compound, symmetry, functional, result
HfTiN2Br2, Pmm2, r2SCAN + spin-orbit coupling, valence spin splitting 0.00 meV; valence spin splitting coefficient α 0.10 eV Å; conduction spin splitting 0.00 meV; conduction spin splitting coefficient α 0.05 eV Å
Rb2AgHCl6, P21/c, r2SCAN + spin-orbit coupling, valence spin splitting 0.00 meV; valence spin splitting coefficient α 0.00 eV Å; conduction spin splitting 0.00 meV; conduction spin splitting coefficient α 0.00 eV Å
BaHgCdBr6, P312, r2SCAN + spin-orbit coupling, valence spin splitting 29 meV; valence spin splitting coefficient α 0.20 eV Å; conduction spin splitting 0.00 meV
NaLi3(NO3)4, R32, r2SCAN + spin-orbit coupling, valence spin splitting 0.00 meV; conduction spin splitting 0.00 meV
C14H10N2O, P21, r2SCAN + spin-orbit coupling, valence spin splitting 0.00 meV; conduction spin splitting 0.00 meV
CsCuZrSeS2, Cmcm, r2SCAN + spin-orbit coupling, valence spin splitting 0.00 meV; valence spin splitting coefficient α 0.00 eV Å; conduction spin splitting 0.00 meV; conduction spin splitting coefficient α 0.00 eV Å
BaPbSn2Se4, P2/m, r2SCAN + spin-orbit coupling, valence spin splitting 0.00 meV; valence spin splitting coefficient α 0.00 eV Å; conduction spin splitting 0.00 meV; conduction spin splitting coefficient α 0.00 eV Å
C32H34N2O2S2, P-1, r2SCAN + spin-orbit coupling, valence spin splitting 0.00 meV; valence spin splitting coefficient α 0.00 eV Å; conduction spin splitting 0.00 meV; conduction spin splitting coefficient α 0.00 eV Å
Nb2Fe2BiSb, Pm, r2SCAN + spin-orbit coupling, valence spin splitting 0.00 meV; conduction spin splitting 0.00 meV
KAgHfSe2S, P21/m, r2SCAN + spin-orbit coupling, valence spin splitting 0.00 meV; valence spin splitting coefficient α 0.00 eV Å; conduction spin splitting 0.00 meV; conduction spin splitting coefficient α 0.00 eV Å
CaSn2S3, P-3m1, r2SCAN + spin-orbit coupling, valence spin splitting 0.00 meV; valence spin splitting coefficient α 0.00 eV Å; conduction spin splitting 0.00 meV; conduction spin splitting coefficient α 0.00 eV Å
Li4CrO5, C2/c, r2SCAN + spin-orbit coupling, valence spin splitting 0.00 meV; valence spin splitting coefficient α 0.00 eV Å; conduction spin splitting 0.00 meV; conduction spin splitting coefficient α 0.00 eV Å
NH4InBr4, I41/a, r2SCAN + spin-orbit coupling, valence spin splitting 0.00 meV; valence spin splitting coefficient α 0.00 eV Å; conduction spin splitting 0.00 meV; conduction spin splitting coefficient α 0.00 eV Å
diphosphorus tetrabromide (P2Br4), P-1, r2SCAN + spin-orbit coupling, valence spin splitting 0.00 meV; valence spin splitting coefficient α 0.00 eV Å; conduction spin splitting 0.00 meV; conduction spin splitting coefficient α 0.00 eV Å
SiP, R3m, r2SCAN + spin-orbit coupling, valence spin splitting 0.00 meV; conduction spin splitting 0.00 meV
ScIn(BO3)2, R-3, r2SCAN + spin-orbit coupling, valence spin splitting 0.00 meV; valence spin splitting coefficient α 0.00 eV Å; conduction spin splitting 0.00 meV; conduction spin splitting coefficient α 0.00 eV Å